First-principles data

LC-ωPBE-D3(BJ)/SMD//B3LYP-D4 predicts that Si–Si scission by OH⁻(aq) at Si(OH)-Si in the Si(100) cluster model (dimer backbond, H-terminated Si9 cage) (3 extra explicit H2O, [etchant] = 1 M, associative pathway) (remark: this method missed its lab check; the change with temperature is unreliable) has a log₁₀(k_TST/s⁻¹) per bond (80 °C, [etchant] = 1 M) of 4.6. HSE06-D3//r2SCAN+rVV10 gives ClF3 adsorbate on a clean amorphous InGaZnO4 substrate (adsorbed as the whole molecule, 0.86 per square nanometre) (remark: not checked against measurements; partly dissociated, with a bond stretched by over 18%; one small patch, and a learned potential made the glass; at best metastable, as a reacted form is lower in r2SCAN+rVV10) an adsorption energy E_ads (negative = exothermic) of -0.96 eV. DFT-r2SCAN predicts that Hg on Zr's site in monoclinic ZrO2 (P21/c) (net spin 1 μB at charge -3 and 0 μB at charge -4) (remark: one charge is never the lowest (negative U); it has rearranged away from the named sites; the host also self-traps holes; such energies were too low in their lab check) has a vertical photoluminescence energy for hole capture at charge -4 of 1.71 eV. transition-state theory with Eckart tunneling on PBE0-D3(BJ)//ωB97X-D3(BJ) gives the abstraction CoCl2(g) + CH3(g) → CoCl(g) + CH3Cl(g) (remark: not checked against measurements; part of the path wasn't followed, so the barrier may be higher) a log10 of the high-pressure-limit rate constant (cm³ molecule⁻¹ s⁻¹) at 100 °C of -16.5, a log10 of the high-pressure-limit rate constant (cm³ molecule⁻¹ s⁻¹) at 200 °C of -15.0, a log10 of the high-pressure-limit rate constant (cm³ molecule⁻¹ s⁻¹) at 300 °C of -14.1 and a log10 of the high-pressure-limit rate constant (cm³ molecule⁻¹ s⁻¹) at 400 °C of -13.6. LAK gives Y2Rh3Ge (R-3m) (remark: not checked against measurements) an AFS (sum of spin-up and spin-down) of 22.5 Å⁻², an average Fermi velocity of 5.23 ×10⁵ m/s and a density of states at the Fermi level of 0.519 states/(eV atom). DFT-HSE06 predicts that interstitial Na (Na_i) in rutile germanium(IV) oxide (#136) has a nearest-neighbor Na-O distance (charge state +1) of 1.92 Å. r2SCAN+rVV10 gives perovskite-phase DyAlO3 (stress-free Pnma structure) (remark: not checked against measurements; 4f levels left out) a normalised weight w_O at the valence band edge of 0.90, a normalised weight w_Dy at the valence band edge of 0.09, a normalised weight w_Dy at the conduction band edge of 0.83 and a normalised weight w_O at the conduction band edge of 0.17. transition-state theory on PBEsol with r2SCAN+rVV10's prefactor gives an isolated Ru adatom on Ru(0001) with 0.25 ML of Mo substituted into the surface layer (remark: not checked against measurements; the added element's arrangement is assumed) a surface-diffusion hop rate per path, lowest-barrier direction, 25 °C of 150 s⁻¹, a surface-diffusion hop rate per path, lowest-barrier direction, 100 °C of 19000 s⁻¹, a surface-diffusion hop rate per path, lowest-barrier direction, 250 °C of 4.6e+06 s⁻¹ and a surface-diffusion hop rate per path, lowest-barrier direction, 400 °C of 9.7e+07 s⁻¹. optB88-vdW//rev-vdW-DF2 predicts that the elementary step AlH* → Al* + H* on Al/Rh-terminated RhAl(110) (remark: the same calculation in rev-vdW-DF2 missed its lab check) has an activation energy from the adsorbed reactant of 0.42 eV. RPBE//r2SCAN+rVV10 predicts that the etch step HBr(g) → Br (on 3 Mo) + H (on 3 Mo) (HBr breaking its H-Br bond) on Mo (110) surface, no adsorbates (surface unit cell of 1.12 nm²) (remark: not checked against measurements) has a reaction energy referenced to the separated reactants of -1.98 eV. rev-vdW-DF2 gives cyclo[CH2CH2CH2CH2CH2CH](ads) → cyclo[CH2CH2CH2CH2CHCH](ads) + H(ads) on the Si-terminated (111) surface of C54-TiSi2 a TS C···H distance (bond cleavage) of 2.12 Å, a magnitude of the TS imaginary frequency with the slab atoms held fixed of 40 cm^-1, a net Bader charge on the adsorbate in the activated complex of -1.36 e and a zero-point energy correction to the forward activation energy of -0.16 eV. DFT-r2SCAN gives Ir (Fm-3m) (in biaxial tension in (110), equal strains in the plane, free along its normal) an interatomic distance of the Ir-Ir neighbours stretched most by the load at 0% biaxial strain of 2.718 Å, an interatomic distance of the Ir-Ir neighbours stretched most by the load at 0.8% biaxial strain of 2.739 Å, an interatomic distance of the Ir-Ir neighbours stretched most by the load at 2% biaxial strain of 2.772 Å, an interatomic distance of the Ir-Ir neighbours stretched most by the load at 4% biaxial strain of 2.826 Å and an interatomic distance of the Ir-Ir neighbours stretched most by the load at 6% biaxial strain of 2.881 Å. scalar-relativistic LDA predicts that the Ar + Ar system (two neutral atoms in free space) (CM-frame energies, classical scattering off the repulsive wall of the lowest electronic state found) (remark: the same calculation in r2SCAN missed its lab check on noble gases' repulsion below 80 eV) has an elastic momentum-transfer cross section Qm at 100 eV of 3.64 Å², an elastic momentum-transfer cross section Qm at 300 eV of 2.03 Å², an elastic momentum-transfer cross section Qm at 1000 eV of 0.888 Å² and an elastic momentum-transfer cross section Qm at 3000 eV of 0.382 Å². r2SCAN+rVV10 gives a surface N atom (bonded to H and 2 Si; 0.3 Å below the adsorbate-free surface's top heavy atom) beside reacted H2O (split into OH (on Si) and H (on N)) on clean β-Si3N4(0001) surface (adsorbed at a surface density of 0.67 × 10¹⁴ per cm²) (remark: the surface is metastable, as it has a lower form; other products may be lower) a d(N–H) of 1.01 Å and a d(N–Si) of 1.71 Å. ωB97M-V/SMD//B3LYP-D4 gives Si–H bond cleavage in the silicon cluster model SiH(SiH3)2-H by NH2O⁻ in aqueous solution (3 extra explicit H2O, [etchant] = 1 M, associative pathway) (remark: this method missed its lab check) a reactant complex (RC) electronic energy relative to infinitely separated reactants of -36.9 kJ mol⁻¹, an electronic energy of the first transition state (Si-O bond formation) relative to the separated reactants of -37.3 kJ mol⁻¹, an E_elec rel. to isolated reactants (INT, adduct) of -50.8 kJ mol⁻¹, an E_elec of the Si–H cleavage/H-transfer transition state TS2 relative to the sum of the isolated reactant energies of 19.2 kJ mol⁻¹ and an electronic energy of the product complex relative to the isolated reactants of -85.7 kJ mol⁻¹. transition-state theory on HSE06-D3(BJ)//r2SCAN+rVV10 predicts that the reaction SiH3CH3(g) → SiH2CH3* + H* (dissociative adsorption) at the two atoms of one dimer (bare Si and bare Si) on clean Si(001)-(2×1) with one Sn substituted at the closest like top-layer site that is not bonded to the reaction site (surface cell area 2.36 nm²) (remark: r2SCAN+rVV10 missed its lab check on barriers) has a lg(k/s⁻¹), adsorbed state → TS, at 800 °C of 10.4 and a lg(k/s⁻¹), adsorbed state → TS, at 1000 °C of 10.7.